Simulation summary

We ran r2SCAN meta-GGA on Zn6Sb (P4/mmm) and found that its permittivity at 633 nm (ε1) is -24 and its permittivity at 633 nm (ε2) is 18.

We ran r2SCAN+rVV10 on Ag₂AuAsSe₄ (I-4, #82) and found that its permittivity at 633 nm (ε1) is 8.9 and its permittivity at 633 nm (ε2) is 3.8.